Simulation summary

| Crystal | Symmetry | Case | Method | Remark | Result |
|---|---|---|---|---|---|
| product complex of the gas-phase ligand exchange MoO2Br2 + Al(N(CH3)2)3 → MoO2(N(CH3)2)Br + Al(N(CH3)2)2Br | - | singlet | PW6B95-D3(BJ)//ωB97X-D3(BJ) | not checked against measurements | enthalpy change from the free reactants at 298 K -227.0 kJ mol⁻¹ |
| amorphous WO<sub>3</sub> with 4.1 OH/nm² (model of the native oxide on W) | - | methoxo(methyl)bis(methylcyclopentadienyl)hafnium adsorbed, 1.46 nm² cell, gas at 10 Pa | transition-state theory on optB88-vdW//r²SCAN+rVV10 | not checked against measurements; one patch of a glass that a learned potential made | log10 of the fractional coverage of physisorbed or chemisorbed intact molecules in equilibrium with the gas at 250 °C, not counting reactions -3.7 |
| substitutional Hf at the Si site 3.0 Å below the Co/Si-terminated CoSi(100) surface | - | - | RPBE on rescaled rev-vdW-DF2 geometries | the same calculation in rev-vdW-DF2 missed its lab check on pure metals | ΔE<sub>seg</sub> (this site minus the equivalent site at 4.4 Å depth) -0.13 eV |
| a-In-Zn-O (cation ratio In:Zn = 1:2) | - | H atom (neighbours Zn at 1.61 Å (which has 3 O), Zn at 1.76 Å (3 O); nearest O at 2.76 and 2.77 Å) at an O vacancy holding one H (charge +1; as H on metal; the missing O was bonded to 1 In and 3 Zn; nearest metals Zn at 1.6 Å, Zn at 2.3 Å, In at 2.3 Å, Zn at 2.9 Å and Zn at 3.6 Å) | r²SCAN | such values missed their lab check, which had only other elements; a learned potential made the glass; includes a lasting rearrangement of the glass; the sign means little, as η is near 1 | ²H C_Q 0.047 MHz; quadrupolar asymmetry 0.98 |
| C<sub>2</sub>H<sub>4</sub>(a) → 2 CH<sub>2</sub>(a) over the Al/Sc-terminated Al<sub>3</sub>Sc(111) facet | - | - | RPBE//rev-vdW-DF2 | not checked against measurements | reaction energy with each species adsorbed separately -0.46 eV |
| gas-phase reaction AsH2Br → AsH2 + Br | - | - | PBE0-D3(BJ) | - | bond dissociation enthalpy at 298 K 258.3 kJ mol⁻¹; ΔS of reaction at T = 298 K and p = 1 bar 120 J/(mol K) |
| the midpoint of the slip by 1/6[11-2] on (111) in a random fcc Cu0.75Ag0.25 alloy | - | without segregation | PBEsol on r²SCAN geometries | not checked against measurements | generalised stacking fault energy 140 mJ/m² |
| amorphous InGaZnO4 | - | Zn atom (bonded to 4 O at 1.89 to 2.12 Å), defect-free, quenched sample 4 | r²SCAN | such values missed their lab check; a learned potential made the glass | QCC C_Q for Zn-67 -30.4 MHz; quadrupolar asymmetry 0.49 |
| CuAu-ordered Ga<sub>0.5</sub>Al<sub>0.5</sub>As | P-4m2, #115 | chlorine incorporated on the arsenic sublattice, an ordered alloy | HSE | - | (2+/0) CTL above the VBM 1.27 eV; (2+/0) CTL below the CBM 0.58 eV |
| single Co atom on freestanding 1H-MoSe<sub>2</sub> monolayer with two adjacent Se column vacancies (four Se atoms missing) | - | at its deepest site | r²SCAN+rVV10 | - | out-of-plane distance from the center plane of the sheet 1.19 Å; q<sub>Bader</sub>(Co) 0.25 e; Hirshfeld spin moment of Co 1.89 μB; M<sub>tot</sub> 3 μB; shortest cobalt–selenium distance 2.42 Å; shortest cobalt–molybdenum distance 2.42 Å |
| free-standing (101) slab of tetragonal (P42/nmc) HfO<sub>2</sub> with 6 cation layers | - | indexed on a 3.6 × 3.6 × 5.2 Å cell, bare, doped with 1 Zr for Hf per 45 Å² cell, dopants in the outermost cation layer | r²SCAN+rVV10 | not checked against measurements; the doped film is only metastable | solution energy (taking up monoclinic ZrO2 and giving off monoclinic HfO2) -0.192 eV per Zr; change in vacuum-level offset upon doping (face nearer the dopants minus far face) -0.03 eV |
| gas-phase dissociative ionization e⁻ + Ga(vinyl)3 → Ga(vinyl)2 + C2H3⁺ + 2 e⁻ | - | - | CCSD(T)//ωB97X-D3(BJ) | not checked against measurements | thermodynamic threshold (T = 0 K) 12.34 eV |
| diamond (C) | - | sodium substitutional, neutral, 3 unpaired electrons | HSE06 (partly with r²SCAN force constants) + T-matrix | not checked against measurements; leaves out scattering by the defect's spin or reorientation; from a small supercell, whose images affect the defect strongly; rough, as an atom is too loosely held to be harmonic | phonon frequency at the scattering resonance 2.4 THz |
| gas-phase dissociation Mo(C4H6)(CO) → Mo(CO) + 1,3-C4H6 | - | ligand: butadiene | B2GP-PLYP-D3(BJ)//ωB97X-D3(BJ) | not checked against measurements | bond cleavage energy at 0 K 3.37 eV |
| cubic Dy<sub>2</sub>O<sub>3</sub> | Ia-3, #206 | interstitial chlorine | r²SCAN | the spin is unsure; a lower state may be missing; the guest may have taken a host atom's site; 4f moments left out | number of unpaired electrons in the 0 charge state 1; number of unpaired electrons in the -1 charge state 0.0; local magnetic moment on the Cl atom in charge state 0, within its PAW sphere 0.01 μB |
| 4H-SiC | - | interstitial nitrogen paired with interstitial nitrogen, 4H polytype, charge -2, Cs symmetry, local vibrational mode: the 6th highest of 6 found about its light atoms, in a phonon gap | r²SCAN | further local modes may be missing | kinetic energy fraction of the mode localized on a C neighbor at 1.44 Å from the defect N 0.05; squared amplitude of the normalised mass-weighted eigenvector on a nearby C atom (4th largest value among 4 such atoms) 0.04; higher of the kinetic energy distribution (KED) fractions for the 2 silicon atoms 1.85 Å from the defect's nitrogen 0.03; kinetic energy fraction of the mode localized on the smaller contributor of the 2 Si neighbors at 1.85 Å from the defect N 0.02 |
| a-SiBCN (8 at.% H, Si<sub>28</sub>B<sub>24</sub>N<sub>54</sub>C<sub>8</sub>H<sub>10</sub> supercell) | - | reaction Si-N + H2O → Si-OH + H-N of one molecule with one Si-N bond, at one 1.72 Å bond picked as typical, with the attacked Si bonded to 3 N and 1 C, and the leaving N to 1 B and 2 Si at angles of 108° and 117° to the bond | PBE0-D3(BJ) on r²SCAN+rVV10 geometries | not checked against measurements; the glass is a bond-switching model; other bonds change too; this glass's gap and easiest reactions may be those of defects | energy of the pre-reaction complex relative to the gas-phase molecule and the bare glass 1.71 eV |
| gas-phase addition reaction of MoO<sub>2</sub>Br<sub>2</sub> with H<sub>2</sub>O giving MoO(OH)<sub>2</sub>Br<sub>2</sub> | - | - | r²SCAN-D4//ωB97X-D3(BJ) | not checked against measurements | enthalpic barrier at 298 K from infinitely separated reactants along the singlet reaction path 56.0 kJ mol⁻¹ |
| polar orthorhombic (Pca21) ZrO<sub>2</sub> with Sr on 3.12% of the cation sites and compensating vacancies on 1.56% of the O sites | - | clamped to the polar phase's (111) plane at -1% biaxial strain, in its own lowest orientation, one quasi-random Zr31SrO63 cell | r²SCAN | not checked against measurements | energy above the polar Pca2_1 film 0.0 meV per formula unit |
| SF6 adsorbed on chlorinated rutile TiO2(110), with 2.6 terminal Cl and 2.6 bridging Cl per nm² | - | coverage 0.87 per nm², intact | ωB97M-V//r²SCAN+rVV10 | not checked against measurements; depends on the slab's thickness | binding energy to the surface (negative if bound) -0.52 eV |
| monoclinic CuAl | C2/m, #12 | (001)-oriented surface, outer planes as cut: Cu/Cu/Al/AlCu at depths of 0.0/0.1/1.3/1.4 Å, axes: 12.1 × 4.1 × 6.9 Å | rev-vdW-DF2 | not checked against measurements | E<sub>surf</sub> (at mid-range chemical potentials) 1.7 J/m^2; E<sub>surf</sub> (Al-poor limit) 1.6 J/m^2; E<sub>surf</sub> (Al-rich limit) 1.8 J/m^2 |
| gas-phase reaction BCl2(OMe) → BCl2 + OMe | - | - | PBE0-D3(BJ) | not checked against measurements | bond dissociation enthalpy at 298 K 541.2 kJ mol⁻¹; ΔS of reaction at T = 298 K and p = 1 bar 170 J/(mol K) |
| SiHOCH<sub>3</sub>* → CH<sub>3</sub>O* + SiH* on the Si-terminated HfSi(210) surface (b < c < a) | - | - | rev-vdW-DF2 | not checked against measurements | reaction energy with each species adsorbed separately 0.12 eV |
| H<sub>3</sub>PO<sub>4</sub>-assisted aqueous reaction Si(NH<sub>2</sub>)<sub>3</sub>-OSiH<sub>3</sub> + H2O (Si–O cleavage, Si oxynitride cluster model) | - | 3 further explicit waters, etchant at 1 mol/L, associative path | ωB97M-V/C-PCM//B3LYP-D4 | this method missed its lab check | Gibbs free energy of the reactant complex relative to the separated reactants at 25 °C -5.0 kJ mol⁻¹; Gibbs free energy change at 25 °C from the separated reactants to transition state 1 (Si-O bond-forming step) 26.2 kJ mol⁻¹; ΔG of the first intermediate (adduct) vs. separated reactants at 25 °C 15.3 kJ mol⁻¹; Gibbs energy ΔG of transition state 2 (transfer of hydrogen) relative to the infinitely separated reactants at 25 °C 18.6 kJ mol⁻¹; G(INT2, adduct) − G(separated reactants) at 25 °C 23.7 kJ mol⁻¹; G(INT3, adduct) − G(separated reactants) at 25 °C -43.2 kJ mol⁻¹ |